First-principles data

RPBE gives the (0001) surface of Co3Pd (R-3m) (slab: large) an adsorption energy of H by RPBE of 0.01 eV, an adsorption energy of S by RPBE of -0.33 eV and an adsorption energy of H less that of S by RPBE of 0.35 eV.
r²SCAN predicts that LiSr3GaAs2S2 (P2/m) has a volume of 24.9 Å³/atom.
r²SCAN predicts that a (110)-oriented surface of ordoñezite (ZnSb₂O₆) has a surface energy of 1.25 J/m2.
HSE06 with spin-orbit coupling where it matters, at 300 K predicts that Sn(SO₄)₂ (P2₁/c, No. 14) (carriers: electrons) has a density-of-states mass of the electrons in HSE06 of 0.59 mₑ.